Calculated properties

| Formula | Case | Theory | Remark | Result |
|---|---|---|---|---|
| amorphous Hf2Si2O5N2 | reaction Si-O + HCl → Si-Cl + H-O of one molecule with one Si-O bond, at one 1.61 Å bond picked for a low transition state, with the attacked Si bonded to 3 O and 1 N, and the leaving O to 2 Si at an angle of 176° to the bond | PBE0-D3(BJ) on r2SCAN+rVV10 geometries | barely checked against measurements; a learned potential made the glass; probably about 0.2 eV too low, to judge by coupled cluster on molecules; the search is unsure in glasses with a metal; the attacked bond doesn't fully break; a higher saddle may lie on the way | saddle-point energy (isolated molecule + pristine glass taken as zero) 0.92 eV |
| amorphous SiOCN with 11% H (modelled as Si40O40N18C10H14) | reaction Si-O + HCl → Si-Cl + H-O of one molecule with one Si-O bond, at one 1.66 Å bond picked as typical, with the attacked Si bonded to 2 O, 1 N and 1 C, and the leaving O to 2 Si at an angle of 120° to the bond | r2SCAN on r2SCAN+rVV10 geometries | barely checked against measurements; the glass is a bond-switching model; probably about 0.2 eV too low, to judge by coupled cluster on molecules; the highest of 2 saddles | saddle-point energy (isolated molecule + pristine glass taken as zero) 2.37 eV; barrier height from the molecule's lowest-energy configuration adjacent to the bond 2.19 eV |
| La$_{2}$Si$_{2}$O$_{7}$ with an amorphous structure | reaction La-O + CH3OH → La-OCH3 + H-O of one molecule with one La-O bond, arithmetic mean across 2 typical bonds | rev-vdW-DF2 on r2SCAN+rVV10 geometries | barely checked against measurements; a learned potential made the glass; probably about 0.2 eV too low, to judge by coupled cluster on molecules; the search is unsure in glasses with a metal; the molecule may have easier ways to react | saddle-point energy (isolated molecule + pristine glass taken as zero) 1.94 eV |
| hydrogenated amorphous silicon-carbon alloy (a-SiC:H) with 42 at.% H (model composition Si$_{40}$C$_{44}$H$_{60}$) | reaction Si-C + HCl → Si-Cl + H-C of one molecule with one Si-C bond, single typical site, bond length 1.88 Å, first shell of target Si: 4 C, of leaving C: 2 H and 2 Si, angles to the bond at C: 107°, 108°, 111° | r2SCAN on r2SCAN+rVV10 geometries | barely checked against measurements; the glass is a bond-switching model; probably about 0.2 eV too low, to judge by coupled cluster on molecules | saddle-point energy (isolated molecule + pristine glass taken as zero) 2.35 eV; barrier height from the molecule's lowest-energy configuration adjacent to the bond 2.40 eV |
| a-Si:H supercell of composition H$_{12}$Si$_{108}$ (hydrogen atomic fraction 10%) | reaction Si-Si + HBr → Si-Br + H-Si of one molecule with one Si-Si bond, lowest identified by screening such bonds | PBE0-D3(BJ) on r2SCAN+rVV10 geometries | barely checked against measurements; a learned potential made the glass; some cells of the glass have a lower form; probably about 0.2 eV too low, to judge by coupled cluster on molecules; the molecule may have easier ways to react; the attacked bond doesn't fully break | saddle-point energy (isolated molecule + pristine glass taken as zero) -0.13 eV |
| LaAlO$_{3}$ with an amorphous structure | reaction Al-O + H2O → Al-OH + H-O of one molecule with one Al-O bond, attack on Al with 4 O ligands, at one bond of length 1.71 Å selected for a low TS, leaving O attached to 1 Al and 2 La at 128° and 130° relative to the bond | PBE0-D3(BJ) on r2SCAN+rVV10 geometries | barely checked against measurements; a learned potential made the glass; other bonds change too; probably about 0.2 eV too low, to judge by coupled cluster on molecules; the search is unsure in glasses with a metal; the attacked bond doesn't fully break; includes a lasting rearrangement of the glass | saddle-point energy (isolated molecule + pristine glass taken as zero) -0.10 eV |
| GeS$_{2}$ with an amorphous structure | reaction Ge-S + H2 → Ge-H + H-S of one molecule with one Ge-S bond, attack on Ge bonded to 4 S, cleaving one typical 2.26 Å bond to S that bridges 2 Ge at 83° | PBE0-D3(BJ) on r2SCAN+rVV10 geometries | barely checked against measurements; a learned potential made the glass; probably about 0.2 eV too low, to judge by coupled cluster on molecules | saddle-point energy (isolated molecule + pristine glass taken as zero) 2.06 eV; barrier height from the molecule's lowest-energy configuration adjacent to the bond 2.14 eV |
| Ge(111) terminated with one H per outermost Ge atom | etch step (*Ge)2GeCl2 + Cl(g) → (*Ge)GeCl3 + *Ge• (Cl• breaking the Ge-Ge back bond; once the site has reacted with 1 HCl), 1.25 nm² slab cell | HSE06-D3(BJ)//r2SCAN+rVV10 | this method missed its lab check on barriers; a barrierless path may exist; its electronic state is in doubt; semilocal DFT tends to lower or remove radicals' barriers; without the halogen atom's spin-orbit coupling | transition-state energy relative to the separated reactants -1.43 eV |
| amorphous Al3O3N | reaction Al-O + H2 → Al-H + H-O of one molecule with one Al-O bond, at one 1.76 Å bond picked as typical, with the attacked Al bonded to 2 O and 2 N, and the leaving O to 3 Al at angles of 93° and 137° to the bond | PBE0-D3(BJ) on r2SCAN+rVV10 geometries | barely checked against measurements; a learned potential made the glass; other bonds change too; probably about 0.2 eV too low, to judge by coupled cluster on molecules; the search is unsure in glasses with a metal; the attacked bond doesn't fully break | saddle-point energy (isolated molecule + pristine glass taken as zero) 2.14 eV; barrier height from the molecule's lowest-energy configuration adjacent to the bond 1.66 eV |